Computed values

N substituting for O near the a-Al$_2$O$_3$/a-In$_3$GaZn$_2$O$_8$ interface, within non-crystalline In$_3$GaZn$_2$O$_8$, 0.1 Å from interface no. 1; TASK (remark: one site in one model; a metastable level in HSE06; the glass itself may hold the carrier; the same calculation in HSE06 missed its lab check); trap energy E$_T$ − E$_V$ for the +1/0 transition, with respect to the a-In$_3$GaZn$_2$O$_8$ valence band: 0.40 eV; trap energy E$_T$ − E$_V$ for the 0/-1 transition, with respect to the a-In$_3$GaZn$_2$O$_8$ valence band: 0.70 eV
near-interfacial O_i defect in an a-HfO$_2$/a-In$_3$GaZn$_2$O$_8$ stack, 1.0 Å into amorphous HfO$_2$ from interface 1, bonded to 2 Hf + 1 O + 1 Zn at charge +2 and to 1 Hf + 1 In + 1 Zn at charge -2; r2SCAN (remark: one site in one model; one charge is only metastable; the glass itself may hold the carrier; includes a wider rearrangement of the stack; the defect moves or rebonds away from this site; not converged with the cell's size; the same calculation in HSE06 missed its lab check); trap energy E$_T$ − E$_V$ for the +2/+1 transition, with respect to the a-In$_3$GaZn$_2$O$_8$ valence band: -0.67 eV